Calculated properties

TiIr3O8 (P2/m), neutral O vacancy (site 2 of 4), 24-atom cell by GGA-PBE → density of states within about 0.4 eV of the Fermi level 0.447 states/eV per atom
SrCuP (P6_3/mmc) by optB88-vdW → density of states within about 0.4 eV of the Fermi level 0.116 states/eV per atom